Task: estimate the HSE result for a (010)-oriented surface of scandium chromium fluoride (Sc2CrF8) (#12) (terminated by 2 F over Sc2CrF4, from the bulk band edges).
Answer: electron affinity χ 2.00 eV

Task: estimate the r²SCAN result for a (20-1)-oriented surface of manganese chromium selenide (MnCr2Se4) (#12) (terminated by Se over Cr, from the bulk band edges).
Answer: electron affinity χ 4.62 eV

Q: What does r2SCAN+U give for calcite-type VBO3(10-14) surface (terminated by O over VBO, from the bulk band edges)?
A: The electron affinity χ is 4.72 eV.

Q: What does r²SCAN give for antifluorite Li2Se(111) surface (terminated by Li over Se, from the bulk band edges)?
A: The electron affinity χ is 1.23 eV.

Task: estimate the HSE result for half-Heusler TaCoSn(100) surface (terminated by half a layer of Co over TaSn, from the bulk band edges).
Answer: electron affinity χ 3.21 eV

Task: estimate the HSE result for CaS3O10(010) surface (#14) (terminated by O (out of SO) over O, O, S (out of SO) and SO, from the bulk band edges).
Answer: electron affinity χ 2.72 eV

Q: What does HSE give for a (010)-oriented surface of calcium scandium ruthenium oxide (Ca2ScRuO6) (#14) (terminated by O over O and Ca, from the bulk band edges)?
A: The electron affinity χ is 4.63 eV.

Task: estimate the HSE result for Rb3BP2(11-1) surface (#15) (terminated by Rb over P, from the bulk band edges).
Answer: electron affinity χ 0.76 eV

Task: estimate the r2SCAN+U result for a (010)-oriented surface of barium manganese iron fluoride (BaMnFeF7) (#14) (terminated by F over F, from the bulk band edges).
Answer: electron affinity χ 4.47 eV

Q: What does r2SCAN+rVV10 give for the (001) surface of Ba2GeAs2 (P21/c) (ending in Ge over Ba, from the bulk band edges)?
A: The electron affinity χ is 2.56 eV.

Q: What does r2SCAN+U give for LaMnSbO6(11-20) surface (#149) (terminated by O over O and O, from the bulk band edges)?
A: The electron affinity χ is 4.37 eV.

Task: estimate the HSE result for the (111) surface of Ba2LaTaO6 (C2/m) (ending in O over O and O, from the bulk band edges).
Answer: electron affinity χ 1.17 eV

Task: estimate the HSE result for the (110) surface of ScIn(PO4)2 (I-4m2) (ending in 2 O over ScP, from the bulk band edges).
Answer: electron affinity χ 3.51 eV

Q: What does r²SCAN give for a (100)-oriented surface of rubidium chromium oxide (Rb2CrO4) (#62) (terminated by Rb over 2 O, O, Cr and O, from the bulk band edges)?
A: The electron affinity χ is 3.03 eV.

Task: estimate the r²SCAN result for the (01-12) surface of BaZnO2 (P3121) (ending in O over O and Zn, from the bulk band edges).
Answer: electron affinity χ 2.22 eV

Task: estimate the r2SCAN+U result for Na2Ni(SeO4)2·2H2O(001) surface (#2) (terminated by O2H over H, from the bulk band edges).
Answer: electron affinity χ 3.43 eV